We ran r²SCAN+rVV10 on BaBe2F8Tl2 (R-3m) and found that its minimum beryllium–fluorine bond distance d_min is 1.55 angstrom, its minimum barium–fluorine bond distance d_min is 2.65 angstrom and its minimum thallium–fluorine bond distance d_min is 2.79 angstrom.